Calculated properties

LDA run on Na+Y co-substituted ZnO in the zinc blende structure (cation site fractions: Na 8.33%, Y 8.33%), stress-free, one quasi-random Zn40Na4Y4O48 cell (remark: not checked against measurements) finished: a-axis length = 4.569 Å
GGA-PBEsol run on Ca+Sn co-substituted AlN in the zinc blende structure (cation site fractions: Ca 25%, Sn 25%), stress-free, one quasi-random Al24Ca12Sn12N48 cell (remark: not checked against measurements) finished: a-axis length = 4.722 Å
GGA-PBEsol run on rock-salt AlN co-doped with 2.08 at.% Li and 4.17 at.% Hf (cation basis), stress-free, one quasi-random Al45Hf2LiN48 cell (remark: not checked against measurements) finished: a-axis length = 4.079 Å
LDA run on zinc blende Al0.75Sc0.25N with Mg on 8.33% of the cation sites and Si on 8.33% of the cation sites, stress-free, one quasi-random Al28Sc12Si4Mg4N48 cell (remark: not checked against measurements) finished: a-axis length = 4.466 Å
r²SCAN run on wurtzite-structure AlN containing 25 at.% strontium and 25 at.% tin relative to total cations, stress-free, one quasi-random Al24Sr12Sn12N48 cell (remark: not checked against measurements) finished: a-axis length = 3.442 Å, c-axis lattice parameter = 5.408 Å
GGA-PBEsol run on perovskite CaTiO3 with 2 Ca replaced by Na and 2 Ti by Ta in a supercell of 8 formula units, one quasi-random cell, stress-free, space group P1, pseudocubic axes a ≤ b ≤ c (remark: not checked against measurements) finished: unit-cell dimension a = 3.822 Å, b-axis lattice constant = 3.825 Å, c-axis lattice constant = 3.844 Å, formula-unit volume = 56.18 Å³
GGA-PBEsol run on perovskite CaTiO3 with 2 Ca replaced by Sr and 2 Ti by Hf in a supercell of 8 formula units, one quasi-random cell, stress-free, space group Cc, pseudocubic axes a ≤ b ≤ c (remark: not checked against measurements) finished: unit-cell dimension a = 3.859 Å, b-axis lattice constant = 3.859 Å, c-axis lattice constant = 3.938 Å, formula-unit volume = 58.62 Å³
GGA-PBEsol run on AuSn [P63/mmc], NiAs-type structure finished: unit cell dimension a = 4.333 Å, c-axis lattice parameter = 5.552 Å [measured: a = 4.323, c = 5.523 Å (NiAs (B8) type, powder, X-ray diffraction)]
LDA run on 8-formula-unit perovskite BaZrO3 cell containing 1 Zn in place of Zr and 1 vacant O site, lowest arrangement found, stress-free, space group Cm, pseudocubic axes a ≤ b ≤ c (remark: not checked against measurements) finished: unit-cell dimension a = 4.127 Å, b-axis lattice constant = 4.127 Å, c-axis lattice constant = 4.138 Å, formula-unit volume = 70.49 Å³, mean octahedron–anion–octahedron bond angle = 169.5 °, largest deviation of α, β or γ from 90° = 0.1 °
GGA-PBEsol run on rock-salt MgO with 1 Al for Mg and 1 N for O in 16 formula units, lowest arrangement found, stress-free, space group I4mm, pseudocubic axes a ≤ b ≤ c (remark: not checked against measurements) finished: unit-cell dimension a = 4.204 Å, b-axis lattice constant = 4.208 Å, c-axis lattice constant = 4.208 Å, formula-unit volume = 18.61 Å³
r²SCAN+rVV10 run on HfO2 (polar orthorhombic, No. 29) doped with Ca and Mo on 3.12% and 3.12% of the cation sites respectively, stress-free, one quasi-random Hf30CaMoO64 cell (remark: not checked against measurements) finished: a-axis length = 5.237 Å, b lattice parameter = 5.022 Å, c-axis lattice parameter = 5.051 Å
r²SCAN run on cubic zinc-blende Zn0.67Mg0.33O with Y substituted on 12.5% of the cation sites and 6.25% of the cation sites left vacant for charge compensation, stress-free, one quasi-random Zn23Mg16Y6O48 cell (remark: not checked against measurements) finished: a-axis length = 4.597 Å
r²SCAN run on wurtzite-phase Zn0.67Mg0.33O in which sulfur occupies 8.33% of the anion positions, stress-free, one quasi-random Zn32Mg16O44S4 cell (remark: not checked against measurements) finished: a-axis length = 3.291 Å, c-axis lattice parameter = 5.260 Å
r²SCAN+rVV10 run on Mg-substituted ZnS in the rocksalt structure (Mg cation-site fraction 25%), stress-free, one quasi-random Zn36Mg12S48 cell (remark: not checked against measurements) finished: a-axis length = 5.085 Å
LDA run on Li-Y co-doped h-BN-like ZnO (8.33% Li, 8.33% Y of cation sites), constrained to be planar, stress-free, one quasi-random Zn40Li4Y4O48 cell (remark: not checked against measurements) finished: a-axis length = 3.406 Å, c-axis lattice parameter = 4.472 Å
GGA-PBEsol run on Zn-Sn co-doped h-BN-like AlN (25% Zn, 25% Sn of cation sites), constrained to be planar, stress-free, one quasi-random Al24Zn12Sn12N48 cell (remark: not checked against measurements) finished: a-axis length = 3.418 Å, c-axis lattice parameter = 4.527 Å